Computed values

low-density amorphous InGaZnO₄ (5.24 g/cm³), Ga atom (bonded to 4 O; 3.73 Å from the defect) at interstitial H (charge -1; as a hydroxyl; nearest metals Ga at 2.5 Å, Zn at 2.5 Å, In at 2.7 Å, Zn at 3.0 Å and In at 3.1 Å) | r2SCAN meta-GGA (remark: not checked against measurements; a learned potential made the glass; it may ionize in a larger cell; metals trap two of the electrons, and in HSE06 such forms are almost never as stable as charge +1; includes a lasting rearrangement of the glass; without the cell's charged background, about 0.2 eV higher per unit of positive charge; with the core hole its sign may differ) | initial-state Ga 1s binding energy relative to the average for gallium in the defect-free film -0.14 eV | initial-state chemical shift of the Ga 1s XPS binding energy from the same atom's defect-free value -0.05 eV